{"formula": "hexagonal Na₃BSe₃", "sg": "No. 176", "xc": "r2SCAN meta-GGA", "net magnetic moment μ [Bohr magnetons per atom]": 0.00}
{"formula": "TiCrGe", "sg": "P-62m", "xc": "DFT (PBE)", "net magnetic moment μ [Bohr magnetons per atom]": 0.40}